DFT results

r2SCAN run on orthorhombic BaSi2(0 0 1) surface finished: γ_surf = 0.5 J/m^2
r2SCAN run on Sc2IrO6 [P321], (01-11) surface finished: γ_surf = 1.2 J/m^2